cubic Ba3Ge4Mg5 (P-43m) by PET-OMAD-S (machine-learned potential) -> highest zone-centre vibration of the computed cell 212.5 cm⁻¹
monoclinic Ga3GeIn2 (Pm) by MACE-MPA-0 (machine-learned potential) (remark: doubtful) -> highest zone-centre vibration of the computed cell 126.2 cm⁻¹
InGaTe3 (Cmc21) by r²SCAN+D3(BJ) -> highest zone-centre vibration of the computed cell 230.8 cm⁻¹
monoclinic Ag3AuC4N4S4 (Pm) by PET-OMAD-S+D3(BJ) (machine-learned potential) (remark: doubtful: it relaxed to a cell whose proportions differ from the given one's by over 8%) -> highest zone-centre vibration of the computed cell 2168 cm⁻¹, energy of mixing from AgCNS and AuCNS in the Pnnm structure 6.008 meV/atom